DFT results

## (11-20) As7Rh12Sr2 surface (P-6)
DFT (r2SCAN) results
surface energy: 1.42 J/m²

## Al4Ru2Th3 (P-62m)
DFT (r2SCAN) results
formation energy: -0.53 eV per atom

## Fe4Li8O11 (P1)
r²SCAN+U+rVV10 results
remark: without LO-TO splitting
highest zone-center phonon frequency: 678 cm⁻¹

## Ga2TeS2 (I41md)
rev-vdW-DF2 results
net magnetic moment: 0.00 μB per atom

## CuFeO3 (R-3)
r²SCAN+U results
free path beyond which half of the heat is carried at 300 K by the Boltzmann equation in r2SCAN+U: 56.3 nm
share of the heat-carrying phonons' scattering that is by four-phonon collisions at 300 K by the Boltzmann equation in r2SCAN+U: 4.0 %

## AlSiCN (P3m1), (11-20) surface
r²SCAN+rVV10 results
ionization potential: 5.40 eV

## KNbNd2O6 (C2/m)
Boltzmann equation in the hybrid HSE06 results
share of the lattice thermal conductivity that is tunnelling between modes at 300 K by the Boltzmann equation in HSE06: 12.63 %
ratio of the best direction's lattice thermal conductivity to the worst's at 300 K by the Boltzmann equation in HSE06: 1.51
lattice thermal conductivity in its worst direction at 300 K by the Boltzmann equation in HSE06: 2.86 W/(m K)
mean width of the phonons, as a share of their frequency, in HSE06 at 300 K: 2.7 %
mean lattice thermal conductivity in HSE06 at 300 K: 3.54 W/(m K)

## (001) Ca7O2Tl3 surface (Cmmm)
r²SCAN+rVV10 results
surface energy: 0.97 J/m²

## BaC8N8Pt2Rb2 (P4/mmm)
DFT (r2SCAN) results
density: 3.53 g/cm³
energy above competing phases: 41 meV/atom
cohesive energy: 5.71 eV/atom

## Au2ZnGa2 (P63/mmc)
DFT (r2SCAN) results
calculated band gap: 0.00 eV

## NiZnSb (F-43m)
DFT (PBEsol) results
bulk modulus: 113 GPa

## manganese (Im-3m)
DFT (r2SCAN) results
density: 6.11 g/cm³
energy above competing phases: 0 meV/atom
cohesive energy: 3.23 eV/atom
states at Fermi level: 0.71 per eV per atom
measured: density = 6.28 g/cm³ (δ); Mn (I-43m): cohesive energy = 2.92 eV per atom (heat of sublimation)